Computed values

r2SCAN+rVV10//rev-vdW-DF2 gives *CH3CH(CH3)OH → *CH3CH(CH2)OH + *H on Mo(110) predosed with oxygen to 10.7 atoms nm⁻² (in-plane cell area 1.12 nm²) (remark: the same calculation in rev-vdW-DF2 missed its lab check on clean surfaces' barriers; the layer has a lower arrangement that the search missed; the barrier may be too high, as the path starts above the reactants' lowest state; any barrier to entering the layer is left out) an energy of the transition state relative to the gas-phase reactant of -0.05 eV.
r2SCAN+rVV10//rev-vdW-DF2 gives bond cleavage in (CH3)3CNH2* to yield CH3C(CH2)(CH3)NH2* and H* on Ir(111) with an acetylacetonate adlayer of 3.1 ligands nm⁻² (1.61 nm² cell, acac: acetylacetonate) (remark: the same calculation in rev-vdW-DF2 missed its lab check on clean surfaces' barriers; the layer has a lower arrangement that the search missed; the layer rearranges into a higher form than its reference, and a lower one may exist; the search may have missed a lower arrangement of the layer; any barrier to entering the layer is left out) an energy of the transition state relative to the gas-phase reactant of -0.14 eV.
r2SCAN+rVV10//rev-vdW-DF2 gives the reaction Ru(hfac)2(CO)2* → Ru(hfac)2(CO)* + CO* on Ru(0001) precovered with 3.8 CO per nm² (1.59 nm² cell, hfac: hexafluoroacetylacetonate) (remark: the same calculation in rev-vdW-DF2 missed its lab check on clean surfaces' barriers; any barrier to entering the layer is left out) an energy of the transition state relative to the gas-phase reactant of -3.72 eV.